- Pu3O8 [Cmcm]: r2SCAN saturation magnetic polarisation Js 0.55 T
- RbCr(PO4)2 [P-3]: r2SCAN+U saturation magnetic polarisation Js 0.068 T, spin polarisation at the Fermi level 100 %
- cubic AgPtO3 [Fd-3m]: r2SCAN saturation magnetic polarisation Js 0.18 T, spin polarisation at the Fermi level -96 %
- orthorhombic Sc4CoAs [Pnma]: r2SCAN saturation magnetic polarisation Js 0.12 T, spin polarisation at the Fermi level 23 %